First-principles data

Within DFT-r2SCAN, Ru on one Ir site paired with O displaced from the center of a second, vacant Ir site in Ir (Fm-3m, #225) (108-site supercell, pair separation 1.97 Å, lattice-site separation 2.72 Å, 2 common host neighbors, O coordinated by 2 Ir) is found to have a change in relaxation volume upon pair formation of -0.2 Å^3, a largest shift in position of any host atom of 0.08 Å, a partial charge on ruthenium from Bader analysis of 0.56 e, a closest Ru-Ir contact of 2.64 Å, a distance of the ruthenium atom from its nominal lattice position of 0.09 Å and a partial charge on oxygen from Bader analysis of -0.80 e.
The Ti_Mo + B_i defect complex in Mo (Im-3m, #229) (108-site supercell, pair separation 2.23 Å, 2 common host neighbors, B coordinated by 5 Mo) was studied in DFT-r2SCAN, where its change in relaxation volume upon pair formation equals 0.3 Å^3, its largest shift in position of any host atom equals 0.40 Å, its partial charge on titanium from Bader analysis equals 1.27 e, its closest Ti-Mo contact equals 2.76 Å, its distance of the titanium atom from its nominal lattice position equals 0.01 Å and its partial charge on boron from Bader analysis equals -1.06 e.